- gas-phase dissociative electron attachment e⁻ + Al(vinyl) → Al⁻ + C2H3: CCSD(T)//ωB97X-D3(BJ) (remark: not checked against measurements) thermochemical threshold at 0 K 2.99 eV
- Ca-substituted ZnO (P63mc, Zn-site dopant fraction 6.25%, dopant concentration 2.6×10²¹ cm⁻³), neutral dopants in a periodic supercell, undoped r2SCAN lattice parameters, without SOC: HSE06 on r2SCAN geometries (remark: not checked against measurements) v$_{doped}$/v$_{undoped}$ (conduction band velocity, supercell folding corrected, at the filling level for one electron per dopant) 1.01, conduction-band unfolding weight at the nominal Fermi energy for one electron per impurity 93 %, Ca character of the CB (at E$_F$ for 1 e⁻ per dopant) 0.8 %, contribution of the replaced host atom to the conduction band before doping, at the Fermi level for one electron per dopant 2.7 %
- dissociation of adsorbed SiH$_3$F into SiH$_3$* and F* on Si-terminated TaSi$_2$(10$\bar{1}$2): harmonic transition-state theory on optB88-vdW//rev-vdW-DF2 (remark: the same calculation in rev-vdW-DF2 missed its lab check on barriers) log10(k$_f$/s⁻¹) at 200 °C 7.0, log10(k$_f$/s⁻¹) at 300 °C 8.0, log10(k$_f$/s⁻¹) at 400 °C 8.7, 300 °C reverse rate constant per site at unit coverages, log10(k/s⁻¹) 6.4, log₁₀ of the surface reaction probability per collision from the gas phase at 300 °C -1.8
- diamond cubic Si (Fd-3m), N on Si's site next to interstitial O, charge 0, spin 1/2, about C1 symmetry, nucleus: Si with 4 Si at 2.35 to 2.36 Å, 5.81 Å from the atom with the most spin: PBEsol on HSE06 geometries (remark: the isotropic part lacks core polarization) isotropic part of the ²⁹Si hyperfine tensor -17.9 MHz, axial component b of the ²⁹Si hyperfine tensor (A∥ = a + 2b) -1.92 MHz
- the reaction [RhCl(CO)2]2(g) → 2 Rh(s) + 2 C(s) + 2 CO2(g) + Cl2(g): RPBE//rev-vdW-DF2 (remark: this method missed its lab check, putting depositions too far uphill) ΔE$_{rxn}$ (electronic) 0.87 eV, Δ$_r$G at 200 °C, p$_i$ = 1 bar for every gas -0.01 eV, Δ$_r$G at 300 °C, p$_i$ = 1 bar for every gas -0.19 eV, Δ$_r$G at 400 °C, p$_i$ = 1 bar for every gas -0.35 eV
- cubic boron arsenide (F$\bar{4}$3m), substitutional Cr impurity at the B site ($\mathrm{Cr_{B}}$), defect charge +1, spin moment 2 μ$_B$, concentration 1·10²⁰ cm⁻³, neglecting scattering by free electrons and holes: PBEsol (partly with r2SCAN force constants) + T-matrix and Boltzmann transport (remark: the same calculation in r2SCAN missed its lab check on dopants that give free carriers; leaves out scattering by the defect's spin or reorientation; from a small supercell, whose images affect the defect strongly) 200 K lattice thermal conductivity 161 W/mK, 400 K lattice thermal conductivity 105 W/mK, 600 K lattice thermal conductivity 83.7 W/mK
- the aqueous cleavage of the Si-O bond of Si(OSiH3)2(OH)-OH (a cluster model of SiO2) by HF, 3 further explicit waters, etchant at 1 mol/L, associative path: LC-ωPBE-D3(BJ)/SMD//B3LYP-D4 (remark: this method missed its lab check; the change with temperature is unreliable) log10 of the Eyring rate constant per bond (s⁻¹) at 80 °C and 1 M etchant 2.8
- Ge–O bond cleavage in GeF$_3$-OSiH$_3$ (a cluster model of SiGe oxide) by HF and H$_3$O⁺ in aqueous solution, 1 M pre-complexed etchant, +3 explicit H2O, associative route: LC-ωPBE-D3(BJ)/SMD//B3LYP-D4 (remark: this method missed its lab check; the change with temperature is unreliable; rough, as its top isn't a saddle) log10 of the pseudo-first-order Eyring rate constant per bond in s⁻¹ at 80 °C and 1 mol/L preassociated etchant 4.9
- CuBi (Pmma), after r2SCAN structural relaxation, unit cell with b < a < c: HSE (remark: without dispersion, so weakly bound layers or chains may lie too far apart) Sharvin conductance per unit area through the (001) plane 0.123 ×10¹⁵ S/m², Sharvin conductance per unit area through the (100) plane 0.528 ×10¹⁵ S/m², Sharvin conductance per unit area through the (010) plane 0.434 ×10¹⁵ S/m², Sharvin conductance per unit area through the (110) plane 0.470 ×10¹⁵ S/m², Sharvin conductance per unit area through the (101) plane 0.459 ×10¹⁵ S/m², Sharvin conductance per unit area through the (011) plane 0.398 ×10¹⁵ S/m²
- amorphous In-Ga oxide (In:Ga = 1:1), O atom (bonded to 1 In and 2 Ga; 2.82 Å from the defect) at an O vacancy (charge +2; the missing O was bonded to 2 In and 1 Ga; nearest metals Ga at 2.5 Å, In at 2.5 Å, In at 2.6 Å, Ga at 2.7 Å and In at 3.4 Å): LAK on r2SCAN geometries (remark: such values missed their lab check; a learned potential made the glass) electric quadrupole coupling constant C_Q of the O-17 nucleus 5.51 MHz
- an O vacancy with added N near the interface of amorphous Al2O3 on amorphous InGa3Zn2O8, 0.8 Å into the amorphous InGa3Zn2O8 from interface 2: HSE (remark: one site in one model) total spin magnetic moment (q = -1) 0.00 μB, N–Al bond length, the shortest bond of the N atom, in charge state -1 1.83 angstrom, Q(N) from IAO analysis, charge state -1 -0.99 e
- adsorbed SiClI$_3$ on Si-terminated NiSi$_2$(111): optB88-vdW//rev-vdW-DF2 (remark: the same calculation in rev-vdW-DF2 missed its lab check on binding energies) harmonic Gibbs free energy of adsorption at 10 Pa and 200 °C 0.51 eV, harmonic Gibbs free energy of adsorption at 10 Pa and 300 °C 0.78 eV, harmonic Gibbs free energy of adsorption at 10 Pa and 400 °C 1.05 eV
- gas-phase reaction Al(N(CH3)2)2Cl → Al(N(CH3)2)(CH3N)Cl + CH3: optB88-vdW//PBE0-D3(BJ) (remark: not checked against measurements) Δ$_r$H(298 K) 348.3 kJ/mol
- Cl in place of one Cu atom 2.5 Å below the Cu(110) surface: rev-vdW-DF2 height of Cl relative to the top atomic plane of the clean surface -2.63 angstrom, Δr(Cl) relative to the lattice site 0.15 angstrom, closest chlorine–copper contact distance 2.47 angstrom, net Bader charge of Cl -0.55 e, maximum displacement of the host atoms 0.17 angstrom
- gas-phase ion-pair formation e⁻ + SiMe2(iBu) → SiMe(iBu)⁺ + CH3⁻ + e⁻: CCSD(T)//ωB97X-D3(BJ) (remark: not checked against measurements) thermochemical threshold at 0 K 10.11 eV
- aqueous reaction HOOCCOOH + Sn(OH)3(OGa(OH)2(H2O)) → Sn(OH)3(OC(O)(C(O)(OH))) + Ga(OH)3(H2O), undissociated solutes at 1 mol L⁻¹ in pure water, no explicit solvent molecules: DLPNO-CCSD(T)/CBS//B3LYP-D4 plus ωB97M-V/SMD solvation (remark: checked against only a few measurements) ΔG of reaction (25 °C) -1.9 kJ/mol
- adsorbate-free Mo (110) facet, C atom (bonded to O and 2 C, and to Mo of the surface; C-O 1.41 Å, C-C 1.47 to 1.51 Å, C-surface Mo 2.22 Å) of intact adsorbed hexafluoroacetylacetone (enol), adsorbate coverage of 0.89 per nm²: PBEsol ΔSCF on r2SCAN+rVV10 geometries (remark: its lab check passed, but had no case like this) E$_B$(C 1s) (E$_F$ = 0, calibrated to one experimental line) 285.58 eV
- NH2 adsorbed on bare C54-TiSi2(001), coverage 0.64 per nm², intact: rev-vdW-DF2 (remark: the thin slab distorts; the surface is metastable, as it has a lower form) shortest bond length between an N atom of the adsorbate and an Ti atom of the surface 2.25 angstrom
- uncovered Pt(111) substrate, one impact of a neutral 6.8 eV Xe atom, angle to normal: 30°, impact parameters: 1.73 Å and 1.21 Å (two top-layer Pt atoms), slab temperature: 0 K, time: at max. force on projectile: RPBE on r2SCAN geometries (remark: not checked against measurements; one trajectory, not a mean) potential energy referenced to the undisturbed surface and a distant projectile 4.83 eV
- Si$_{0.5}$Ge$_{0.5}$(100)-2×1 with one H saturating the dangling bond of each dimer atom, etch step (*Si)2SiF2 + HF(g) → (*Si)SiF3 + *SiH (HF breaking the Si-Si back bond; once the site has reacted with 1 HF), target Si starting with two Si–F bonds (1.60, 1.61 Å) and two Si–Si bonds (2.34, 2.35 Å), 2.35 Å bond severed, in-plane cell area 1.22 nm²: r2SCAN+rVV10 (remark: one random arrangement of the alloy) Si-F distance at the transition state (a bond that the reaction forms) 1.84 Å, Si-H distance at the transition state (a bond that the reaction forms) 1.82 Å, fluorine–hydrogen separation in the transition state for the bond that breaks 1.15 angstrom, TS bond distance of the Si–Si bond cleaved in the reaction 2.76 angstrom, TS imag. freq. (lower limit) 796 1/cm
- one F atom filling a single Co vacancy 4.3 Å beneath the Co/Si-terminated (100) facet of CoSi: rev-vdW-DF2 height of F relative to the top atomic plane of the clean surface -4.96 angstrom, Δr(F) relative to the lattice site 0.77 angstrom, closest fluorine–silicon contact distance 1.82 angstrom, net Bader charge of F -0.95 e, maximum displacement of the host atoms 0.16 angstrom
- the reaction N2H4* → 2 NH2* on Rh(111) precovered with 1.3 acac per nm², 1.57 nm² cell, acac: acetylacetonate: optB88-vdW//rev-vdW-DF2 (remark: the same calculation in rev-vdW-DF2 missed its lab check on clean surfaces' barriers; any barrier to entering the layer is left out) E$_{TS}$ relative to the gas-phase reactant -1.34 eV
- gas-phase reaction LaH3 + NH3 → LaH2(NH2) + H2: PBE0-D3(BJ) (remark: not checked against measurements) ΔH$_{rxn}$ at 298 K -103.0 kJ/mol, reaction entropy ΔS$_r$ (298 K, 1 bar) -9 J/(mol K)
- near-interface V_O, amorphous HfO$_2$ on 1L WSe$_2$, 2.5 Å into the amorphous HfO2 from interface 1, total charge +1, reaction: H in the O vacancy → the vacancy + H on a nearby anion: r2SCAN+rVV10 (remark: one path at one site in one model; only H's modes are counted; not checked against measurements) forward-barrier shift from zero-point motion with hydrogen -0.047 eV, zero-point correction to the forward migration or reaction barrier for ²H -0.033 eV, ZPE correction to the reverse activation energy (H) -0.158 eV, zero-point correction to the reverse barrier with deuterium -0.112 eV, zero-point energy of the products minus that of the reactants, with hydrogen 0.111 eV, zero-point vibrational energy (ZPVE) correction to the energy of reaction, deuterium case 0.079 eV
- Si-rich a-SiN:H with 13 at.% H (Si$_{52}$N$_{56}$H$_{16}$ model), reaction Si-H + HF → Si-F + H2 of one molecule with one Si-H bond, at one 1.49 Å bond picked for a low transition state, with the attacked Si bonded to 1 H, 2 N and 1 Si, and the leaving H to 1 Si: PBE0-D3(BJ) on r2SCAN+rVV10 geometries (remark: not checked against measurements; the glass is a bond-switching model) pre-reactive complex energy relative to the separated reactants (free molecule and empty glass) -0.56 eV
- IrSi (Pnma), 0.2 at.% excess Ir: RPBE + transition-state theory with r2SCAN vibrations (remark: the same calculation in r2SCAN missed its lab check on diffusion in compounds; the perfect crystal would probably distort at 0 K; a lower path may exist; the crystal distorts easily, so it may depend on the cell; may not be converged with the cell's size) E$_a$(D$_f$.u., ∥ a, 300 °C) for net transport of whole formula units, non-tracer 2.27 eV, base-10 logarithm of the formula-unit diffusion coefficient for net, non-tracer transport parallel to a, in cm²/s, at 100 °C -36.3, base-10 logarithm of the formula-unit diffusion coefficient for net, non-tracer transport parallel to a, in cm²/s, at 300 °C -25.6, base-10 logarithm of the formula-unit diffusion coefficient for net, non-tracer transport parallel to a, in cm²/s, at 400 °C -22.6
- polar orthorhombic (Pca21) HfO2 with Lu on 6.25% of the cation sites and Ta on 6.25% of the cation sites, stress-free, one quasi-random Hf28Lu2Ta2O64 cell, uniform polarization reversal with oxygen crossing the cation planes, through Pbcm: r2SCAN+rVV10 (remark: this method missed its lab check; real films switch at far lower fields) intrinsic coercive field for forward switching, from the steepest slope of the energy path 17.6 MV/cm, intrinsic coercive field from the maximum slope of the switching path, backward 17.7 MV/cm
- perovskite BaSnO3, (001) film at -3% biaxial strain, space group I4/mcm: r2SCAN+rVV10 (remark: not checked against measurements) proportion of the valence band edge derived from oxygen states 0.98, Sn contribution to the conduction band minimum 0.64, O contribution to the conduction band minimum 0.36
- gaseous TiCpBr2⁺, singlet, cation of: dibromo(cyclopentadienyl)titanium: ωB97X-D3(BJ) ZPVE 2.394 eV
- Hf$_{0.5}$Zr$_{0.5}$O$_2$ in the polar orthorhombic Pca2_1 phase, (011) thin film under 0% epitaxial strain, equal biaxial, one Hf$_{16}$Zr$_{16}$O$_{64}$ SQS supercell, single-domain, Cartesian 1 along the longest lattice vector of the polar cell, 3 along +P with fluorite as the zero of polarization: r²SCAN (remark: not checked against measurements) piezoelectric tensor element e33 -1.37 C/m², piezoelectric tensor element e31 -1.87 C/m², piezoelectric tensor element e32 -1.66 C/m², piezoelectric tensor element e15 -0.30 C/m², piezoelectric tensor element e24 0.68 C/m²
- gas-phase dissociation ZrCpCl → ZrCp + Cl: PBE0-D3(BJ)//ωB97X-D3(BJ) (remark: not checked against measurements; a ground state's spin is unsure) energy required to break the bond at T = 0 K 5.47 eV
- InGaZnO4 (P2/m), Si on Ga's site next to interstitial O, Ga and Zn ordered in rows, charge +1, C1 but nearly Cs symmetry, local vibrational mode: the 3rd highest of 4: RPBE at r2SCAN's lattice (remark: its lab check passed, but had no case like this) harm. freq. 787 1/cm